At the r²SCAN+rVV10 level, the reaction O-AlMeCl* + H2O + H2O → O-AlCl(OH)* + CH4 + H2O (co-reactant's ligand exchange; following O-H* + AlMe2Cl → O-AlMeCl* + CH4; the grafted Al is bonded to one O and one OH of the surface) on α-cristobalite SiO2(101) with single silanols (one OH per surface Si) at 4.9 per nm² (1.63 nm² cell) shows a change in activation energy on including ZPE, with the adsorbed state as the initial state of -0.09 eV, a zero-point vibrational energy (ZPVE) correction to the TS energy, relative to the separated reactants of 0.11 eV, a zero-point correction to the co-adsorption energy of both molecules before reaction of 0.21 eV and a ΔE_ZPE of the overall reaction, from separated reactants to separated products of 0.05 eV. At the r²SCAN+rVV10 level, the etch step (*Ge)(*Si)(*SiH)SiF + HF(g) → (*Si)(*SiH)SiF2 + *GeH (HF breaking the Si-Ge back bond; Ge in place of one of the site's Si neighbours) on Si(100)-(2×1), with one H on each dimer atom (1.18 nm² cell) shows a ZPE(TS) − ZPE(adsorbed state) of -0.11 eV, a ZPE correction to ETS (referenced to separated reactants) of -0.05 eV, a ZPE correction to the adsorption energy before reaction of 0.07 eV and a ZPVE correction to ΔE_rxn (product relative to separated reactants) of 0.01 eV. At the r²SCAN+rVV10 level, the reaction Si2H6(g) → SiH3* + SiH3* (dissociative adsorption; the two halves go to the two atoms of one dimer) at whichever two nearby dimer atoms give the lowest path (bare Ge and bare Ge) on clean strained-Ge (001) surface (2×1, −1.5% in-plane strain) (2.48 nm² cell) shows a change in activation energy on including ZPE, with the adsorbed state as the initial state of -0.07 eV, a zero-point vibrational energy (ZPVE) correction to the TS energy, relative to the separated reactants of -0.05 eV, a ZPE correction to the adsorption energy of the unreacted adsorbed state of 0.02 eV and a ZPE(product) − ZPE(separated reactants) of 0.03 eV. At the r²SCAN+rVV10 level, the reaction SiCl2(g) + H* → SiHCl2* (insertion in a surface bond) at a surface Ge atom next to Ge on hydrogen-terminated Si(001)-2×1 surface (2.36 nm² cell) shows a change in activation energy on including ZPE, with the adsorbed state as the initial state of -0.02 eV, a zero-point vibrational energy (ZPVE) correction to the TS energy, relative to the separated reactants of 0.00 eV, a ZPE correction to the adsorption energy of the unreacted adsorbed state of 0.02 eV and a ZPE(product) − ZPE(separated reactants) of 0.08 eV. According to r²SCAN+rVV10, the reaction Si2H6(g) → Si2H5* + H* (dissociative adsorption) at the two atoms of one dimer (bare Si and bare Si) on Si0.75Ge0.25 (001) 2x1, clean, fully strained to Si, in-plane strain −1.0% (2.36 nm² cell) (remark: one random arrangement of the alloy) has a change in activation energy on including ZPE, with the adsorbed state as the initial state of -0.02 eV, a zero-point vibrational energy (ZPVE) correction to the TS energy, relative to the separated reactants of 0.00 eV, a ZPE correction to the adsorption energy of the unreacted adsorbed state of 0.02 eV and a ZPE(product) − ZPE(separated reactants) of 0.04 eV. At the r²SCAN+rVV10 level, the reaction CH3* + H* → CH2* + H2(g) (elimination from an adsorbed fragment; the group's H leaves with the other site's H) at two neighbouring top atoms (C-CH3 and C-H) on (000-1) surface of 4H-SiC with H adsorbed on the remaining sites (0.98 nm² cell) shows a zero-point correction to the activation barrier of -0.34 eV and a zero-point correction to the reaction energy (to the separated products) of -0.42 eV. According to r²SCAN+rVV10, the reaction O-H* + O-SiH2Cl* → (O)2SiH2* + HCl (later ligand exchange; following O-H* + SiH2Cl2 → O-SiH2Cl* + HCl; the grafted Si is bonded to one O of the surface) on amorphous InGaZnO4 with 6.9 OH per nm² (1.16 nm² cell) (remark: one patch of a glass that a learned potential made) has a ZPE correction to Ea of 0.03 eV. According to r²SCAN+rVV10, the reaction O-Ti(OiPr)3* + H2O → O-Ti(OH)(OiPr)2* + iPrOH (co-reactant's ligand exchange; following O-H* + Ti(OiPr)4 → O-Ti(OiPr)3* + iPrOH; the grafted Ti is bonded to one O and one OH of the surface) on hydroxylated TiO2 (anatase) (001), 4.7 terminal OH/nm^2 (1.28 nm² cell) (remark: other bonds change too; the saddle covers only a later part of the step) has a change in activation energy on including ZPE, with the adsorbed state as the initial state of -0.09 eV and a zero-point vibrational energy (ZPVE) correction to the TS energy, relative to the separated reactants of 0.02 eV. According to r²SCAN+rVV10, the etch step CHF3(g) → CF2 (near the surface, with no covalent bond to it) + F (on 1 Sn) + H (on 1 O) (CHF3 breaking its C-F bond) on pristine (110) facet of rutile-phase SnO2 (1.29 nm² cell) (remark: sensitive to the slab's thickness) has a ΔE_ZPE, adsorbed reactant to TS of -0.17 eV, a zero-point vibrational energy (ZPVE) contribution to the transition state energy relative to isolated reactants of -0.15 eV and a zero-point energy correction to the adsorption energy prior to reaction of 0.03 eV. At the r²SCAN+rVV10 level, the ligand transfer F* + BCl3 → Cl* + BFCl2, which hands Cl to a top Ga atom (originally bonded to 5 F) on 5-coordinated surface site of GaF3 (01-12) (2.01 nm² cell) (remark: the saddle may be that of another motion) shows a ZPE(TS) − ZPE(adsorbed state) of 0.00 eV and a ZPE correction to ETS (referenced to separated reactants) of 0.03 eV. At the r²SCAN+rVV10 level, the reaction SiH4(g) → SiH3* + H* (dissociative adsorption; SiH3 goes to the P atom and H to the Ga atom) at two bonded surface atoms (bare Ga and bare P) on bare GaP (110) surface (1.25 nm² cell) shows a change in zero-point energy from the adsorbed initial state to the transition state of -0.02 eV, a ZPE contribution to the barrier height measured from the separated reactants of 0.02 eV, a ZPE correction to the pre-reaction adsorption energy of 0.04 eV and a zero-point correction to the reaction energy (from the separated reactants to the product) of 0.03 eV. According to r²SCAN+rVV10, the etch step *MoCl3 + *Cl → MoCl4(g) (the Mo is an adatom, and takes Cl from the terrace) on Mo(110) with 5.4 Cl per nm² on its terrace (1.12 nm² cell) (remark: a structure isn't fully relaxed) has a ZPVE correction to the reaction barrier of -0.01 eV. At the r²SCAN+rVV10 level, the ligand transfer F* + AlCl(CH3)2 → Cl* + AlF(CH3)2, which hands Cl to a top Al atom (originally bonded to 5 F) on AlF3 (amorphous) (1.39 nm² cell) (remark: one site of one small amorphous model) shows a ZPE(TS) − ZPE(adsorbed state) of -0.02 eV, a ZPE correction to ETS (referenced to separated reactants) of 0.03 eV, a ZPE correction to the adsorption energy before reaction of 0.05 eV and a zero-point contribution to the reaction energy with reactants and products both at infinite separation of -0.01 eV. At the r²SCAN+rVV10 level, the etch step *Cu + *I → CuI(g) (the Cu is an adatom, and takes I from the terrace) on Cu(100) with 1.0×10¹⁴ I/cm² on its terrace (1.01 nm² cell) shows a ZPVE correction to the reaction barrier of 0.00 eV and a ZPE correction to the reaction energy toward the non-interacting products of -0.03 eV. According to r²SCAN+rVV10, the etch step CH3Cl(g) → CH3 (on 1 N) + Cl (on 1 Si) (CH3Cl breaking its C-Cl bond) on unmodified β-Si3N4(0001) surface (1.50 nm² cell) (remark: the surface is metastable, as it has a lower form) has a ZPE(TS) − ZPE(adsorbed state) of -0.03 eV, a ZPE correction to ETS (referenced to separated reactants) of 0.02 eV, a ZPE correction to the adsorption energy before reaction of 0.06 eV and a ZPVE correction to ΔE_rxn (product relative to separated reactants) of 0.07 eV. At the r²SCAN+rVV10 level, the reaction CH4(g) → CH3* + H* (dissociative adsorption; CH3 goes to the Ga rest atom and H to the Ga adatom) at an adatom and the nearest rest atom (bare Ga and bare Ga) on clean GaN(0001)-(2×2) surface with Ga adatoms (1.05 nm² cell) shows a change in activation energy on including ZPE, with the adsorbed state as the initial state of -0.15 eV, a zero-point vibrational energy (ZPVE) correction to the TS energy, relative to the separated reactants of -0.13 eV, a ZPE correction to the adsorption energy of the unreacted adsorbed state of 0.03 eV and a ZPE(product) − ZPE(separated reactants) of -0.03 eV. According to r²SCAN+rVV10, the reaction O-Hf(C5H5)(NMe2)2* + H2O → O-Hf(C5H5)(NMe2)(OH)* + HNMe2 (co-reactant's ligand exchange; following O-H* + HfCp(NMe2)3 → O-Hf(C5H5)(NMe2)2* + HNMe2; the grafted Hf is bonded to one O of the surface) on amorphous Ta2O5 with a surface OH concentration of 4.7 per nm² (1.27 nm² cell) (remark: one patch of a glass that a learned potential made) has a change in activation energy on including ZPE, with the adsorbed state as the initial state of -0.07 eV, a zero-point vibrational energy (ZPVE) correction to the TS energy, relative to the separated reactants of 0.05 eV and a ZPE correction to the adsorption energy of the unreacted adsorbed state of 0.12 eV. According to r²SCAN+rVV10, the reaction S (adatom) + Si (top layer) → S (top layer) + Si (adatom) (an adatom's exchange into the top layer) on clean strained-Si (001) surface (2×1, +1.5% in-plane strain) (2.44 nm² cell) (remark: a bare dimer is flat rather than buckled in some state; a structure isn't fully relaxed; its electronic state is in doubt; on this stretched face a flat dimer may be lower) has a ZPE correction to Ea of -0.05 eV. At the r²SCAN+rVV10 level, the ligand transfer O* + SF4 → O-SF3* + F*, which hands F to a top Zn atom (originally bonded to 3 O) on bare (10-10) surface of wurtzite ZnO (1.34 nm² cell) shows a ZPE(TS) − ZPE(adsorbed state) of 0.00 eV, a ZPE correction to ETS (referenced to separated reactants) of -0.01 eV, a ZPE correction to the adsorption energy before reaction of -0.01 eV and a ZPVE correction to ΔE_rxn (product relative to separated reactants) of 0.00 eV. According to r²SCAN+rVV10, the etch step *Ni + *F → NiF(g) (the Ni is an adatom, and takes F from the terrace) on NiAl(110) with 1.1 F per nm² on its terrace (0.92 nm² cell) (remark: another form of the site takes a further ligand with no barrier) has a ZPVE correction to the reaction barrier of -0.01 eV.